Computed values

an O vacancy with added Cl near the interface of orthorhombic Hf0.5Zr0.5O2(100) on amorphous SiO2, 0.3 Å into the orthorhombic Hf0.5Zr0.5O2 from interface 1 | r²SCAN (remark: one site in one model; includes a wider rearrangement of the stack; the same calculation in HSE06 missed its lab check) | defect charge transition energy (+1/-1) above the valence band edge of orthorhombic Hf0.5Zr0.5O2 3.71 eV